Simulation summary

Q: What does rev-vdW-DF2 give for Al(CH3)2F adsorbed on Al/Ru-terminated RuAl(110) (remark: some starts fell apart, so it may be short-lived)?
A: The zero-point energy change on adsorption is 0.02 eV, the net Bader charge on the adsorbate is 0.01 e, the work function change on adsorption (one adsorbate per 1.01 nm²) is -0.15 eV and the highest harmonic wavenumber of the adsorbate is 3015 cm-1.